Simulation summary

* Ba<sub>6</sub>RuOsN<sub>6</sub>O (R3): DFT (r2SCAN) formation energy per atom -0.97 eV atom⁻¹
* Mg<sub>2</sub>Zn<sub>3</sub>Se<sub>5</sub> (I-4m2), (100)-oriented surface, slab thickness = 4.1 Å: r²SCAN+D3(BJ)-ATM E<sub>vac</sub> − E<sub>VBM</sub> 6.32 eV